r²SCAN+rVV10 run on polar orthorhombic (Pca21) Hf0.5Zr0.5O2 with La on 6.25% of the cation sites and compensating vacancies on 1.56% of the O sites, (001) film at -3% biaxial strain, one quasi-random Hf15Zr15La2O63 cell, uniform polarization reversal with the polar and spacer layers swapping roles finished: transition-state volume per cation = 32.81 Å3, calculated energy band gap (at the transition state) = 4.00 eV